Calculated properties

Compound	Method	Shortest Mg-Mg distance [Å]	Shortest Mg-O distance [Å]	Shortest O-O distance [Å]
Σ35 (513)[11-2] symmetric tilt grain boundary in rock-salt MgO	r²SCAN	2.66	1.86	2.82